Compound & Case & Functional & Remark & Result \\
\hline
amorphous Si28B24N54C8H10 cell representing SiBCN with 8 at.% H & reaction B-C + H2 → B-H + H-C of one molecule with one B-C bond, one representative reaction site, r(B–C) = 1.55 Å, first shell of attacked B: 2 N + 1 C, of leaving C: 2 B + 2 Si, at 99°, 111° and 118° from the C–B bond & r2SCAN+rVV10 & the glass is a bond-switching model; this glass's gap and easiest reactions may be those of defects & zero-point correction to the energy of the molecule beside the bond before it reacts (relative to the free gas and the empty glass) 0.09 eV; zero-point correction to the reaction energy (from the free gas and the empty glass) 0.28 eV \\
hydrogenated amorphous silicon carbonitride (SiCN:H) with 39% H (modelled as Si36N22C28H54) & reaction Si-N + HF → Si-F + H-N of one molecule with one Si-N bond, at one 1.77 Å bond picked as typical, with the attacked Si bonded to 1 N and 3 C, and the leaving N to 3 Si at angles of 113° and 119° to the bond & r2SCAN+rVV10 & the glass is a bond-switching model & zero-point correction to the energy of the molecule beside the bond before it reacts (relative to the free gas and the empty glass) 0.06 eV; zero-point correction to the reaction energy (from the free gas and the empty glass) 0.11 eV \\
Si27C18O45H54 model of organosilicate glass (SiCOH) with a methyl-to-silicon ratio of 2:3 & reaction Si-O + HF → Si-F + H-O of one molecule with one Si-O bond, attack on Si bonded to 3 O and 1 C, cleaving one typical 1.63 Å bond to O that bridges 2 Si at 148° & r2SCAN+rVV10 & the glass is a bond-switching model & zero-point correction to the energy of the molecule beside the bond before it reacts (relative to the free gas and the empty glass) 0.08 eV; zero-point correction to the reaction energy (from the free gas and the empty glass) 0.10 eV \\
carbon-doped oxide (SiCOH) with one CH3 for every three Si (amorphous Si30C10O55H30 model) & reaction Si-CH3 + H2 → Si-H + CH4 of one molecule with one Si-CH3 bond, scission of one 1.84 Å bond chosen for its low-lying transition state, with 3 O and 1 C around the attacked silicon and 3 H and 1 Si around the leaving carbon, whose other bonds lie 109°, 110° and 115° from it & r2SCAN+rVV10 & the glass is a bond-switching model & zero-point correction to the energy of the molecule beside the bond before it reacts (relative to the free gas and the empty glass) 0.04 eV; zero-point correction to the reaction energy (from the free gas and the empty glass, with the by-product removed to the gas) 0.18 eV \\
low-k organosilicate glass (SiCOH) with a 1:1 CH3:Si ratio (Si22C22O33H66 supercell) & reaction Si-CH3 + H2 → Si-H + CH4 of one molecule with one Si-CH3 bond, attack on Si bonded to 3 O and 1 C, cleaving one 1.85 Å bond to C that carries 3 H and 1 Si, at 110°, 110° and 113° to that bond, site chosen for low product energy & r2SCAN+rVV10 & the glass is a bond-switching model & zero-point correction to the energy of the molecule beside the bond before it reacts (relative to the free gas and the empty glass) 0.09 eV; zero-point correction to the reaction energy (from the free gas and the empty glass, with the by-product removed to the gas) 0.18 eV \\
BPSG oxide with atomic ratios B/Si = 3/14 and P/Si = 2/14 (simulation cell Si28B6P4O75) & reaction P-O + H2 → P-H + H-O of one molecule with one P-O bond, for cleavage of one typical 1.57 Å bond between the P under attack (bound to 4 O) and the departing O (bound to 1 P and 1 Si, bond angle 128°) & r2SCAN+rVV10 & the glass is a bond-switching model & zero-point correction to the energy of the molecule beside the bond before it reacts (relative to the free gas and the empty glass) 0.07 eV; zero-point correction to the reaction energy (from the free gas and the empty glass) 0.27 eV \\
ordinary-density a-SiO2 constructed with a bond-switching algorithm & reaction Si-O + NH3 → Si-NH2 + H-O of one molecule with one Si-O bond, attack on the Si of an SiO4 unit at one 1.63 Å bond chosen for a low saddle point, leaving O shared by 2 Si with a bridging angle of 133° & r2SCAN+rVV10 & the glass is a bond-switching model; other bonds change too & zero-point correction to the energy of the molecule beside the bond before it reacts (relative to the free gas and the empty glass) 0.15 eV \\
Si3N4 (amorphous) & reaction Si-N + H2 → Si-H + H-N of one molecule with one Si-N bond, bond selected as typical, Si–N distance 1.74 Å, first shell of 4 N for the attacked Si and 3 Si for the leaving N, Si–N–Si angles involving the bond 109°, 130° & r2SCAN+rVV10 & a learned potential made the glass & zero-point correction to the energy of the molecule beside the bond before it reacts (relative to the free gas and the empty glass) 0.18 eV \\